We ran r2SCAN on orthorhombic Ti3PdPt2ZnIn2 (space group No. 38) and found that its field gradient's asymmetry (Pd) is 0.49, its field gradient Vzz (Pt) is 20.2 ×10²¹ V/m² and its field gradient's asymmetry (Pt) is 0.39. We ran r2SCAN on orthorhombic YRhPt (space group No. 74) and found that its field gradient's asymmetry (Y) is 0.06, its field gradient Vzz (Pt) is -21.4 ×10²¹ V/m² and its field gradient's asymmetry (Pt) is 0.14. When orthorhombic Fe4CoIr5 (space group No. 47) is calculated with r2SCAN, the field gradient's asymmetry (Co) is 0.29. We ran r2SCAN+U on cubic YNi4Au3O12 (space group No. 204) and found that its field gradient's asymmetry (Au) is 0.26, its quadrupole coupling size (Au) is 159 MHz and its highest NQR line (Au) is 80.6 MHz. When tetragonal Y4Pd2O (space group No. 139) is calculated with r2SCAN, the field gradient's asymmetry (O) is 0.03. We ran r2SCAN+rVV10 on orthorhombic RbHgPuSe3 (space group No. 63) and found that its field gradient's asymmetry (Rb) is 0.38, its field gradient Vzz (Hg) is -19.5 ×10²¹ V/m² and its field gradient's asymmetry (Hg) is 0.32. We ran r2SCAN on orthorhombic BaPdPtAl5 (space group No. 44) and found that its field gradient's asymmetry (Pd) is 0.59. When orthorhombic ScHfPt2 (space group No. 63) is calculated with r2SCAN, the field gradient's asymmetry (Hf) is 0.69.